DFT results

r2SCAN predicts that the (010) surface of TiSi (Cmmm) (6.2 Å film) has a workfunction of 3.53 eV.
r2SCAN predicts that a (001)-oriented surface of NaCl-type cerium monoxide (12.3 Å film) has a workfunction of 2.36 eV.
r2SCAN predicts that a (11-20)-oriented surface of BaIr (R-3m) (6.5 Å film) has a workfunction of 2.24 eV.
r2SCAN+rVV10 gives a (110)-oriented surface of PtNiZn3 (C2/c) (8.2 Å film) a workfunction of 4.57 eV.
r2SCAN gives a (10-10)-oriented surface of ScCo2 (P63/mmc) (4.1 Å film) a workfunction of 3.09 eV.
HSE06 gives a (11-20)-oriented surface of Pt7Ni2 (P-31m) (9.4 Å film) a workfunction of 5.11 eV.
HSE06 gives a (100)-oriented surface of Fe3Al2B2 (Cmmm) (4.3 Å film) (remark: doubtful) a workfunction of 4.22 eV.
r2SCAN predicts that a (010)-oriented surface of Zr2FeSi2 (C2/m) (7.7 Å film) has a workfunction of 4.08 eV.
r2SCAN predicts that a 2D form of ZrVTe4 has a workfunction of 5.22 eV.
PBEsol gives a (110)-oriented surface of MnFe2Ni (P4mm) (6.9 Å film) (remark: doubtful) a workfunction of 4.67 eV.
HSE06 gives a film, in (10-10) orientation, of Sc3RuPt2 (about 12 Å thick ({211} on the underlying cubic axes), with Ir for the outermost Pt) a workfunction of 3.52 eV.
HSE06 gives a (100)-oriented surface of Zr2PtNi2 (P4/mbm) (6.9 Å film) a workfunction of 3.50 eV.
r2SCAN gives a (11-20)-oriented surface of AuAg4In (P3m1) (8.9 Å film) a workfunction of 4.17 eV.
PBEsol gives a (100)-oriented surface of TlSe-type InGaSe2 (I4/mcm) (12.2 Å film) a workfunction of 4.96 eV.
HISS predicts that a (110)-oriented surface of Co4PdAl5 (P4/mmm) (4.0 Å film) has a workfunction of 4.53 eV.
HSE06 gives a film, in (110) orientation, of IrPtGe4 (about 8 Å thick, with Ru for the outermost Ir) a workfunction of 4.71 eV.
PBEsol gives a (10-10)-oriented surface of CePd2In (P63/mmc) (8.0 Å film) a workfunction of 3.44 eV.
MS0 predicts that the (110) surface of Mg5Hf3 (P4/mmm) (11.0 Å film) has a workfunction of 3.70 eV.
PBEsol predicts that the (100) surface of CaMgP (I4/mmm) (8.2 Å film) (remark: doubtful) has a workfunction of 3.17 eV.
HISS predicts that a (101)-oriented surface of BaMn2Ge2 (I4/mmm) (7.7 Å film) (remark: doubtful) has a workfunction of 3.60 eV.
PBEsol predicts that the (100) surface of Ca3Mg2Al7 (C2/m) (4.6 Å film) has a workfunction of 3.48 eV.
r2SCAN+SOC predicts that the (110) surface of Ta3W4Mo (P4/mmm) (4.5 Å film) has a workfunction of 4.69 eV.
vdW-DF3-opt2 predicts that a (010)-oriented surface of ZrPdSn (Pnma) (9.0 Å film) has a workfunction of 4.59 eV.
r2SCAN gives a film, in (11-20) orientation, of SrAl (about 9 Å thick, with Ga for the outermost Al) a workfunction of 3.08 eV.
r2SCAN+rVV10 gives a sheet of TaMoS3Te (P2/m) (3 layers) (remark: doubtful) a workfunction of 5.05 eV.
HSE06 predicts that a (11-20)-oriented surface of YScPd4Sn2 (R-3m) (6.9 Å film) has a workfunction of 3.79 eV.
r2SCAN gives a (001)-oriented surface of TaV2Si6 (C222) (6.4 Å film) a workfunction of 4.28 eV.
HSE06 predicts that the (11-20) surface of NiAg2Cu4 (R3m) (4.0 Å film) has a workfunction of 4.24 eV.
PBEsol gives a (010)-oriented surface of ZrPd2Si2 (Cmc21) (22.4 Å film) a workfunction of 4.42 eV.
PBEsol gives the (100) surface of CaRhBi (Pnma) (7.3 Å film) a workfunction of 3.88 eV.
HSE12s predicts that the (10-10) surface of FeCo5 (P-3m1) (10.2 Å film) (remark: doubtful: the cells may differ in a second way, such as a distortion that only some of them made, so their differences needn't come from the stated change) has a workfunction of 4.32 eV.
PBEsol gives the (11-20) surface of TiNbAl (P63/mmc) (9.2 Å film) a workfunction of 4.59 eV.